Simulation summary

Ba₆AgInN₂ [P6̄m2] was studied in r2SCAN, where its net magnetic moment μ equals 0.00 Bohr magnetons per atom.
CaZnBr₄ [I4₁/a] was studied in HSE06, where its theoretical Eg^dir equals 4.61 eV.
Within HSE06, Pd₂InSb [Fm3̄m] is found to have a volume per atom of 18.4 Å3/atom.
La₃ONSe₂ [C2/m] was studied in HSE06, where its theoretical Eg^dir equals 2.86 eV, its mass per unit volume equals 5.90 g/cm3 and its energy above the convex hull of competing phases equals 6 meV per atom.
Within r2SCAN, YCu₂Al [Fm3̄m] is found to have a volume per atom of 16.6 Å3/atom.
cubic RbCaCl₃ was studied in r2SCAN+rVV10, where its E_form equals -2.62 eV/atom.
Within PBEsol, Na₅H(OH)₄ [Cc] is found to have an E_form of -1.18 eV/atom.
Pb2ZrTiO6 [I4mm] was studied in HSE06, where its theoretical Eg^dir equals 3.87 eV.
CaZrPt [F-43m] was studied in r2SCAN, where its volume per atom equals 24.5 Å3/atom.
Hf₂Nb₅Ag [P4/mmm] was studied in r2SCAN, where its mass per unit volume equals 10.22 g/cm3, its energy above the convex hull of competing phases equals 25 meV per atom, its E_coh equals 5.98 eV/atom and its DOS at the Fermi level equals 1.03 per eV per atom.
Hf₂Ta₅Pd [P4/mmm] was studied in linear response in PBEsol, where its electron-phonon coupling parameter λel-ph equals 0.74.
Within isotropic Eliashberg theory in PBEsol, BaTl2Ga2 [I4/mmm] is found to have an isotropic Eliashberg Tc of 0.2 K.
Within PBE, CaPt3Al2 [P6/mmm] is found to have a net magnetic moment μ of 0.00 Bohr magnetons per atom.
NbNS [Pmmn] was studied in r2SCAN+D4, averaged at 300 K, where its average hole effective mass equals 0.25 m0.
LiAu₃ [I4/mmm] was studied in PBEsol, where its line resistivity at 8 nm linewidth and 300 K (square cross-section) equals 14.0 uOhm cm.
TcIr₃PtBe₃ [P4mm] was studied in r2SCAN, where its net magnetic moment μ equals 0.00 Bohr magnetons per atom.
Li₆SiAs [R3̄m] was studied in a learned potential, which relaxed it where DFT didn't, where its volume after relaxation with a machine-learning potential only equals 14.26 Å3/atom, its ML-potential formation energy at its own relaxed geometry equals -0.492 eV/atom and its distance to the convex hull for the structure optimised solely with a machine-learnt potential equals 57 meV per atom.
Within r2SCAN, Pd₃Be [Pnma] is found to have a transport spin polarization (negative if minority spins dominate) of 0.0 %, a ħω_p (minimum over directions) of 3.67 eV, a largest principal value of the plasma frequency tensor of 4.02 eV, a ρ0λ of 17.0 10⁻¹⁶ Ω m², a ρλ figure of merit along the optimum axis of 16.4 10⁻¹⁶ Ω m² and a resistivity–mean free path product along the least favorable axis of 18.0 10⁻¹⁶ Ω m².
zircon-type ScPO₄ [I4₁/amd] was studied in r2SCAN+rVV10 (remark: without LO-TO splitting), where its highest optical phonon frequency at Γ equals 1086 cm-1.
Within r2SCAN, LuZnGa₃ [I4̄m2] is found to have a volume per atom of 17.9 Å3/atom.
Ni₃AgN [Pm3̄m] was studied in r2SCAN, where its net magnetic moment μ equals 0.25 Bohr magnetons per atom.
Within PBEsol, CaSn [Cmmm] (wavelength: 555, thickness: 10) is found to have a CIELAB yellow-blue coordinate b* of 4, a chroma of 5, a fraction of incident solar radiation absorbed by a flat surface of 40 %, a daylight transmittance at a film thickness of 10 nm of 31 %, a photon-energy span of the hyperbolic band of 0.21 eV and a ΔR between polarizations at 555 nm of 11 points.
NaBr₂ [I4/mmm] was studied in r2SCAN+rVV10, where its spectral width of the transparent region above the lowest plasmon frequency equals 2.88 eV, its photon-energy span of the hyperbolic band equals 4.65 eV, its chroma equals 0.00, its L* colour parameter equals 67, its a* (CIE 1976 L*a*b*) equals 0.00 and its CIELAB yellow-blue coordinate b* equals 0.00.
Within Boltzmann equation in r2SCAN+rVV10, NbS2Cl2 [C2/m] (temperature: 300) is found to have an orientation-averaged phonon thermal conductivity at 300 K from r²SCAN Boltzmann transport calculations of 6.79 W/(m·K), a minimum over directions of the lattice thermal conductivity κl at 300 K from r2SCAN Boltzmann transport of 1.12 W/(m·K), a κ_lat anisotropy (most conductive over least conductive direction) at T = 300 K in r2SCAN with a dispersion correction of 10.5, an average frequency-normalised phonon broadening at 300 K from r2SCAN including dispersion interactions of 0.9 % and a relative coherence contribution to the lattice thermal conductivity at 300 K (BTE, r2SCAN) of 2 %.
Within r2SCAN+rVV10, NaTa₄O₆ [P4/mmm] is found to have a net magnetic moment μ of 0.00 Bohr magnetons per atom.
Within r2SCAN, Ag₄TeS₇ [R3] is found to have a mass per unit volume of 5.15 g/cm3, an energy above the convex hull of competing phases of 29 meV per atom, an E_coh of 2.92 eV/atom and a DOS at the Fermi level of 0.48 per eV per atom.
RbSbSiO₅ [Pna2₁] was studied in HSE06, where its theoretical electronic band gap equals 4.94 eV.
Within r2SCAN, ScZrP2 [R-3m] is found to have a net magnetic moment μ of 0.00 Bohr magnetons per atom.
Within r2SCAN, TiNb2MoN4 [R3m] is found to have a volume per atom of 10.2 Å3/atom.
NbOI3 [C2] was studied in rev-vdW-DF2, where its volume per atom equals 31.0 Å3/atom.
RbTlH₂S₂ [Pm] was studied in HSE06, where its net magnetic moment μ equals 0.00 Bohr magnetons per atom.
Lu₂Sn₂O₇ [Fd3̄m] was studied in r2SCAN, where its volume per atom equals 12.4 Å3/atom.